Computed values

Formula & Symmetry & Functional & Result \\
\hline
Cs$_3$CaCu$_2$F$_9$ (cesium calcium copper fluoride) & C2 & r2SCAN+U & mean Bader basin volume (Cs) 30.1 Å³; mean Bader basin volume (Ca) 11.7 Å³; mean Bader basin volume (Cu) 9.8 Å³; mean Bader basin volume (F) 14.2 Å³ \\
Au2InSn2 & P21/m & DFT (r2SCAN) & mean Bader basin volume (Au) 25.0 Å³; mean Bader basin volume (In) 19.4 Å³; mean Bader basin volume (Sn) 24.4 Å³ \\
ScHfRhZn & P4mm & DFT (r2SCAN) & mean Bader basin volume (Sc) 11.3 Å³; mean Bader basin volume (Hf) 14.5 Å³; mean Bader basin volume (Rh) 23.7 Å³; mean Bader basin volume (Zn) 20.7 Å³ \\
CsKZrCl$_6$ (cesium potassium zirconium chloride) & P-31c & r2SCAN+rVV10 & mean Bader basin volume (Cs) 39.1 Å³; mean Bader basin volume (K) 21.9 Å³; mean Bader basin volume (Zr) 11.6 Å³; mean Bader basin volume (Cl) 35.7 Å³ \\